According to r2SCAN meta-GGA, F6OsRb [R-3, #148] has a formation energy of -2.42 eV per atom.